Calculated properties

A neutral F vacancy in perovskite KNiF3 in Pm-3m (40-atom cell, from the pure elements) was studied in DFT-r2SCAN, where its formation energy E_f equals 5.79 eV. Within PBE+D3(BJ), a neutral Se vacancy (V_Se) (site 1 of 6) in Hf4SSe6Te in Pm (24-atom simulation cell, with respect to the elemental phases) is found to have a formation energy E_f of 3.80 eV. The neutral Cl self-interstitial (Cl_i) in vacancy-ordered double perovskite Rb2TeCl6 (36-atom simulation cell, with respect to the elemental phases) was studied in DFT-PBEsol (remark: doubtful: it includes the strain energy of another functional's geometry), where its formation energy E_f equals 0.87 eV. A neutral interstitial H atom (H_i) in trigonal Se (27-atom simulation cell, with respect to the elemental phases) was studied in DFT (LDA) (remark: doubtful: it includes the strain energy of another functional's geometry), where its formation energy E_f equals 0.50 eV.